Calculated properties

Q: What does r2SCAN+rVV10 give for a surface Ru atom (bonded to 2 H and 9 Ru, and to N of the adsorbate; level with the adsorbate-free surface's top heavy atom; one of 3 alike) beside intact adsorbed NH on Ru(0001) with 1 ML of H in fcc sites (coverage 0.99 per nm²) (remark: at best metastable, as a reacted form is lower; a bond of the surface opens)?
A: The shortest bond length Ru-H is 1.84 Å, the longest bond length Ru-H is 1.85 Å, the shortest bond length Ru-Ru is 2.60 Å, the longest bond length Ru-Ru is 2.78 Å and the bond length Ru-N (to the adsorbate) is 2.00 Å.